- non-defective Si-O bond near the interface of a HfO2/SiO2 bilayer on Si(110), 1.0 Å into the amorphous SiO2 from interface 1, the upper (110) face of Si against SiO2, total charge 0, reaction: among the atoms of Si-O + H2, a step that breaks H-H and forms O-H and Si-H: RPBE (remark: one path at one site in one model; may include a change elsewhere in the stack; not checked against measurements) energy change from the isolated neutral site and gaseous H2 to the final state 1.98 eV
- V_O defect in the interface region of a-La2O3 on a-SiO2, 0.3 Å into the amorphous SiO2 from interface 1, total charge 0, reaction: the O vacancy + H2 → 2 H on its cations: RPBE + transition-state theory with a kT/h prefactor (remark: one path at one site in one model; the H2 is bound to the site; not checked against measurements) log10 k_r (s⁻¹, ZPE-corrected, T = 125 °C) 3.4, log10 k_r (s⁻¹, ZPE-corrected, T = 400 °C) 7.5
- amorphous GaZnO_x (Ga/Zn = 5/1), Ga atom (neighbours O at 1.89, 1.90, 1.97 and 2.01 Å; H at 1.62 Å; nearest metal Ga at 2.97 Å; 1.62 Å from the defect) at an O vacancy holding two H (charge 0; as two H on metals; the missing O was bonded to 3 Ga; nearest metals Ga at 1.7 Å, Ga at 1.9 Å, Ga at 2.0 Å, Ga at 3.2 Å and Zn at 3.2 Å): DFT (r2SCAN) (remark: such values missed their lab check; a learned potential made the glass; includes a lasting rearrangement of the glass) nuclear quadrupole coupling constant C_Q of ⁷¹Ga -18.9 MHz, electric field gradient asymmetry parameter 0.79
- isolated system of one neutral lanthanum atom and one neutral lead atom, pair energy minus the sum of the isolated-atom energies, lowest state found: scalar-relativistic MP2 (remark: not checked against measurements; less sure, as one determinant describes the pair poorly) interaction energy at a separation of 0.8 Å 965.9 eV
- rutile TiO2 supercell (16 formula units) with 1 In and 1 Sb substituting for Ti atoms, lowest-total-energy arrangement found, relaxed lattice and positions, Fmm2, b ≥ a in ideal rutile axes: DFT (LDA) (remark: not checked against measurements; the rutile cell can't hold a distortion that may lower it) lattice parameter a 4.580 Å, cell parameter along the b axis 4.580 Å, unit-cell edge length c 2.954 Å, formula-unit volume 30.98 Å³
- AlH(CH3) adsorbate on Al/Cu-terminated θ-phase CuAl2(101): optB88-vdW//rev-vdW-DF2 (remark: the same calculation in rev-vdW-DF2 missed its lab check) formation energy from bulk Al and gaseous CH4 -0.01 eV
- diamond (carbon), oxygen substitutional paired with a beryllium substitutional, charge +1, spin 1/2, about Cs symmetry, nucleus: Be with 3 C at 1.63 to 1.75 Å and 1 O at 1.64 Å, part of the defect, 1.75 Å from the atom with the most spin: hybrid DFT (HSE06) isotropic ⁹Be HFCC a_iso 3.68 MHz, dipolar hyperfine coupling constant T of ⁹Be (A∥ = a_iso + 2T) -3.93 MHz, C_Q(⁹Be) -2.03 MHz, asymmetry parameter η 0.44, Voronoi spin population of the atom 0.114 electrons, integrated s spin density inside the atomic PAW sphere -0.001 electrons
- amorphous InGaZnO_x (In/Ga/Zn molar ratio 2/3/1), In atom (bonded to 5 O; to 6 O without the defect; 2.50 Å from the defect) at an O vacancy with one H 3.0 Å away (charge -1; as H on metal; the missing O was bonded to 2 Ga and 1 Zn; the metals nearest to the vacant site are Zn at 1.8 Å, In at 2.0 Å, In at 2.5 Å, Ga at 3.3 Å and Ga at 3.5 Å): LAK on r2SCAN geometries (remark: such values missed their lab check, which had only other elements; a learned potential made the glass; metals trap two of the electrons, and in HSE06 such forms are almost never as stable as charge +1; includes a lasting rearrangement of the glass) ¹¹⁵In quadrupolar coupling constant C_Q 200 MHz
- pristine (10-10) facet of Ru, ordered monolayer of the carboxylic acid C5H10O2 (R-COOH → RCOO* + ½ H2, R = butyl), 3.49 × 10¹⁴ molecules/cm², 2 per cell: rev-vdW-DF2 (remark: this kind of calculation missed its lab check) adlayer thickness from the outermost atom of the uncoated surface to that of the adsorbates, disregarding hydrogen 5.4 Å
- short-circuited TiC(111)/wz-Ga0.67Sc0.33N(0001)/TiC(111) heterostructure with each electrode terminated by its C plane, 8 cation monolayers, zigzag-chain minority-cation order, rs-TiC epitaxially strained to the film, single-domain state: r2SCAN+rVV10 (remark: not checked against measurements; the electrode is strained by up to 6.3%; an electrode reconstructed; an interface reacted) electric field in the film perpendicular to the interfaces (positive in the polarisation direction) 1.0 MV/cm
- Ga at the coincidence interface of Mo(110) with Ru(0001), one solute atom per 1.05 nm², matched at 15:16 surface cells, rotated by 24.7°, Ru strained by 3% and 0.9%: RPBE (remark: not checked against measurements; an idealized interface, with no sites tried inside the Ru) E_seg at the most favorable segregation site, relative to a substitutional site in bulk Mo (negative if bound) -0.43 eV
- Co-substituted ZnO in the zinc blende structure, with a Co cation site fraction of 4.17%, fully relaxed Zn46Co2O48 supercell, one special quasi-random structure: r2SCAN+rVV10 volume per cation site 23.38 Å³, total spin magnetic moment per cell, from a ferromagnetic starting configuration 6 Bohr magnetons
- amorphous InGaO_x (In/Ga = 2/1), In atom (bonded to 5 O; to 6 O without the defect; 2.18 Å from the defect) at an O vacancy with one H 2.8 Å away (charge -1; as H on metal; the missing O was bonded to 2 In and 2 Ga; the metals nearest to the vacant site are In at 1.8 Å, Ga at 1.9 Å, In at 2.2 Å, Ga at 2.5 Å and Ga at 3.6 Å): DFT (r2SCAN) (remark: such values missed their lab check, which had only other elements; a learned potential made the glass; metals trap two of the electrons, and in HSE06 such forms are almost never as stable as charge +1; includes a lasting rearrangement of the glass; the sign means little, as η is near 1) ¹¹⁵In quadrupolar coupling constant C_Q -181 MHz, electric field gradient asymmetry parameter 0.91
- gaseous BF2Br, name: bromodifluoroborane: G0W0@ωB97X-D3(BJ)//ωB97X-D3(BJ) ionization energy of occupied level 7, counted from the highest, degenerate levels grouped 19.5 eV
- Ga-doped layered hexagonal ZnO with charge-compensating cation vacancies (Ga on 8.33%, vacancies on 4.17% of cation sites), layers held flat, fully relaxed Zn42Ga4O48 supercell, one special quasi-random structure: r2SCAN+rVV10 Zn effective coordination number 4.4, mean bond length around Zn 2.018 Å, Ga effective coordination number 4.5, mean bond length around Ga 1.917 Å, O effective coordination number 4.2, mean bond length around O 2.007 Å
- 2H-WS2 (P63/mmc) with I on 2.08% of the S sites (7.7×10²⁰ cm⁻³), bulk layered crystal, periodic array of neutral dopants, at the undoped r2SCAN+rVV10 lattice, no spin-orbit coupling: TASK on r2SCAN+rVV10 geometries (remark: not checked against measurements; its carriers are neither clearly free nor bound) magnetic moment per dopant atom 0.23 Bohr magnetons, μ(I) 0.01 Bohr magnetons, spin moment on the atoms adjacent to I 0.16 Bohr magnetons
- parallel CdI2-type ZnBr2-on-ZrS2 bilayer in AbC BcA registry, stacking listed bottom to top, anions in uppercase, layers strained to a common in-plane lattice constant: optB86b-vdW (remark: not checked against measurements; sensitive to the choice of valence shells) stacking energy relative to AbC AbC 11.92 meV per unit cell, interlayer distance between facing atomic planes 3.166 Å
- SiH2I2 adsorbed on Ni/Si-terminated NiSi(111) precovered with 5.2 I per nm², 1.16 nm² cell: rev-vdW-DF2 (remark: it may split as it lands) net charge of the adsorbed species by Bader analysis -0.02 e, change in surface work function after adsorption 0.19 eV, ω_max of the adsorbate (harmonic) 2191 1/cm
- HfZrO4 (Pc), Al on Hf's site next to W on Hf's site, polar orthorhombic phase, Hf and Zr in alternate (001) planes, charge -1, spin 1, about C1 symmetry: DD-PBE0 on HSE06 geometries total spin population on the Al atoms 0.00 electrons, total spin population on the Hf atoms 0.02 electrons, total spin population on the O atoms 0.41 electrons, total spin population on the W atoms 1.50 electrons, total spin population on the Zr atoms 0.06 electrons
- gas-phase conversion of ScBr3 to Sc(CH3CH2O)Br2 via protonolysis by CH3CH2OH with release of HBr: collision-limit rate theory on CCSD(T)//ωB97X-D3(BJ) (remark: the same calculation in ωB97M-V missed its lab check on rates; no saddle was found, and the real rate may be far lower; the pair may be trapped as a complex) log10 of an upper limit on the rate constant (cm³ molecule⁻¹ s⁻¹) at 100 °C in the high-pressure limit -10.7, log10 of an upper limit on the rate constant (cm³ molecule⁻¹ s⁻¹) at 200 °C in the high-pressure limit -10.5, log10 of an upper limit on the rate constant (cm³ molecule⁻¹ s⁻¹) at 300 °C in the high-pressure limit -10.4, log10 of an upper limit on the rate constant (cm³ molecule⁻¹ s⁻¹) at 400 °C in the high-pressure limit -10.3
- Zn-doped AlP (F-43m, 6.25% of Al sites substituted, 1.5×10²¹ cm⁻³), periodically repeated neutral dopants, lattice constants fixed at the undoped r2SCAN values, no SOC: LAK on r2SCAN geometries (remark: not checked against measurements) computed intrinsic band gap of the host material 2.399 eV
- amorphous Si3N4 with 4.3 F and 4.3 NH per nm², etch step (*N)2SiF2 + Cl(g) → (*N)SiClF2 + *N• (Cl• breaking the Si-N back bond, from the Si side; once the site has reacted with 1 HF), site with one Si atom initially bonded to two F (1.58, 1.58 Å) and two N (1.73, 1.74 Å), 1.16 nm² surface cell: r2SCAN+rVV10 (remark: not checked against measurements; its edge-sharing tetrahedra may be unusually reactive; one patch of a glass that a learned potential made; one site of one small amorphous model; the product is barely a minimum; the surface is metastable, as it has a lower form; without the halogen atom's spin-orbit coupling) ΔE from the separated reactants to the product -0.11 eV
- amorphous GaZnO_x (Ga/Zn = 1/2), Zn atom (bonded to 4 O; to 3 O without the defect; 2.74 Å from the defect) at interstitial H (charge -1; as a hydroxyl; nearest metals Ga at 2.4 Å, Zn at 2.4 Å, Zn at 2.5 Å, Zn at 2.6 Å and Zn at 2.7 Å): LAK on r2SCAN geometries (remark: such values missed their lab check; a learned potential made the glass; metals trap two of the electrons, and in HSE06 such forms are almost never as stable as charge +1) C_Q(⁶⁷Zn) -28.3 MHz
- amorphous InGaZnO_x (In/Ga/Zn molar ratio 2/1/3), O atom (of a hydroxyl; neighbours Zn at 1.95 Å (which has 4 O), Zn at 2.03 Å (5 O), In at 2.40 Å (5 O); H at 0.970 Å; 0.97 Å from the defect) at interstitial H (charge -1; as a hydroxyl; nearest metals Zn at 2.5 Å, Zn at 2.5 Å, In at 2.7 Å, Ga at 2.7 Å and Zn at 3.2 Å): DFT (r2SCAN) (remark: such values missed their lab check; a learned potential made the glass; it may ionize in a larger cell; metals trap two of the electrons, and in HSE06 such forms are almost never as stable as charge +1) ¹⁷O quadrupolar coupling constant C_Q -6.08 MHz, electric field gradient asymmetry parameter 0.58